Computed values

Formula  Space group  Functional  Mean free path of electrons at 300 K in r2SCAN [nm]
TaVRe2  No. 225  phonons alone in r2SCAN, at 300 K  22.9
Zr3CN2  P-3m1  phonons alone in r2SCAN, at 300 K  6.0
A15 V3Ir  Pm-3n  phonons alone in r2SCAN, at 300 K  8.4
CuBeSi  No. 216  phonons alone in r2SCAN, at 300 K  10.5
LaInSb2  No. 63  phonons alone in r2SCAN, at 300 K  9.9
MoAlB MAB phase  -  phonons alone in r2SCAN, at 300 K  12.3
ThSbAs  No. 139  phonons alone in r2SCAN, at 300 K  14.3
ScNbB4  No. 191  phonons alone in r2SCAN, at 300 K  25.2
YbGaAl  No. 164  phonons alone in r2SCAN, at 300 K  23.3
Mg2Pt5Zn3  Cmmm  phonons alone in r2SCAN, at 300 K  31.1
NbMoGe4  No. 123  phonons alone in r2SCAN, at 300 K  10.4
hexagonal zirconium monophosphide  -  phonons alone in r2SCAN, at 300 K  9.1
Zr2NiPt5  P4/mmm  phonons alone in r2SCAN, at 300 K  70.8
MoBeB  No. 194  phonons alone in r2SCAN, at 300 K  10.0
LaNi2Al4Si  No. 71  phonons alone in r2SCAN, at 300 K  9.8
MgRh2Tl  No. 225  phonons alone in r2SCAN, at 300 K  26.9
Ti3ZnN  Cmcm  phonons alone in r2SCAN, at 300 K  3.5
Sc4CS3  No. 65  phonons alone in r2SCAN, at 300 K  8.1
KCu4Se3  No. 123  phonons alone in r2SCAN, at 300 K  4.2
YAlSi  P-6m2  phonons alone in r2SCAN, at 300 K  27.0
LaNiAl4  No. 63  phonons alone in r2SCAN, at 300 K  8.7
BaPdBi  P-6m2  phonons alone in r2SCAN, at 300 K  4.5
TiAsTe  No. 71  phonons alone in r2SCAN, at 300 K  22.1
LiPd  No. 187  phonons alone in r2SCAN, at 300 K  41.7